{"compound": "Ba5AlI5", "space_group": "C2/m", "method": "r²SCAN+rVV10", "average net Bader charge per Ba atom [e]": 1.27, "average net Bader charge per Al atom [e]": -2.12, "average net Bader charge per I atom [e]": -0.85}
{"compound": "Sr2Pd4InAs3", "space_group": "No. 115", "method": "r2SCAN meta-GGA", "average net Bader charge per Sr atom [e]": 1.42, "average net Bader charge per Pd atom [e]": -0.49, "average net Bader charge per In atom [e]": 0.46, "average net Bader charge per As atom [e]": -0.44}
{"compound": "SrPtUO6", "space_group": "No. 163", "method": "r2SCAN meta-GGA", "average net Bader charge per Sr atom [e]": 1.70, "average net Bader charge per Pt atom [e]": 1.60, "average net Bader charge per U atom [e]": 2.95, "average net Bader charge per O atom [e]": -1.04}
{"compound": "Pd6AuZn", "space_group": "No. 12", "method": "r2SCAN meta-GGA", "average net Bader charge per Pd atom [e]": -0.07, "average net Bader charge per Au atom [e]": -0.17, "average net Bader charge per Zn atom [e]": 0.58}
{"compound": "Ru6Ga5Sb", "space_group": "No. 71", "method": "r2SCAN meta-GGA", "average net Bader charge per Ru atom [e]": -0.57, "average net Bader charge per Ga atom [e]": 0.57, "average net Bader charge per Sb atom [e]": 0.58}
{"compound": "Cs2NaSbF6", "space_group": "No. 166", "method": "r2SCAN meta-GGA", "average net Bader charge per Cs atom [e]": 0.92, "average net Bader charge per Na atom [e]": 0.90, "average net Bader charge per Sb atom [e]": 2.22, "average net Bader charge per F atom [e]": -0.83}
{"compound": "NaTlAgCl3", "space_group": "P21/m", "method": "r²SCAN+rVV10", "average net Bader charge per Na atom [e]": 0.88, "average net Bader charge per Tl atom [e]": 0.74, "average net Bader charge per Ag atom [e]": 0.51, "average net Bader charge per Cl atom [e]": -0.71}
{"compound": "Na2AgSrBr5", "space_group": "No. 36", "method": "r²SCAN+rVV10", "average net Bader charge per Na atom [e]": 0.88, "average net Bader charge per Ag atom [e]": 0.48, "average net Bader charge per Sr atom [e]": 1.58, "average net Bader charge per Br atom [e]": -0.76}
{"compound": "CrVWO6", "space_group": "No. 163", "method": "r²SCAN+U", "average net Bader charge per Cr atom [e]": 1.86, "average net Bader charge per V atom [e]": 2.05, "average net Bader charge per W atom [e]": 3.19, "average net Bader charge per O atom [e]": -1.18}
{"compound": "Ti4Mo2Al3", "space_group": "No. 12", "method": "r2SCAN meta-GGA", "average net Bader charge per Ti atom [e]": 0.89, "average net Bader charge per Mo atom [e]": -1.58, "average net Bader charge per Al atom [e]": -0.13}
{"compound": "YNi4Pt", "space_group": "No. 216", "method": "r2SCAN meta-GGA", "average net Bader charge per Y atom [e]": 1.70, "average net Bader charge per Ni atom [e]": -0.19, "average net Bader charge per Pt atom [e]": -0.93}
{"compound": "TiPt", "space_group": "No. 11", "method": "r2SCAN meta-GGA", "average net Bader charge per Ti atom [e]": 1.48, "average net Bader charge per Pt atom [e]": -1.48}
{"compound": "Ba2YFeO5", "space_group": "No. 14", "method": "r²SCAN+U", "average net Bader charge per Ba atom [e]": 1.55, "average net Bader charge per Y atom [e]": 2.20, "average net Bader charge per Fe atom [e]": 1.72, "average net Bader charge per O atom [e]": -1.40}
{"compound": "C16H4AgCl4N8", "space_group": "No. 88", "method": "r²SCAN+rVV10", "average net Bader charge per Ag atom [e]": 0.84, "average net Bader charge per C atom [e]": 0.62, "average net Bader charge per N atom [e]": -1.34, "average net Bader charge per H atom [e]": 0.14, "average net Bader charge per Cl atom [e]": -0.15}
{"compound": "Zr6Ru5Zn", "space_group": "Immm", "method": "r2SCAN meta-GGA", "average net Bader charge per Zr atom [e]": 1.51, "average net Bader charge per Ru atom [e]": -1.66, "average net Bader charge per Zn atom [e]": -0.73}
{"compound": "BiNiAtO6", "space_group": "P-31c", "method": "r²SCAN+U", "average net Bader charge per Bi atom [e]": 2.13, "average net Bader charge per Ni atom [e]": 1.38, "average net Bader charge per At atom [e]": 3.25, "average net Bader charge per O atom [e]": -1.13}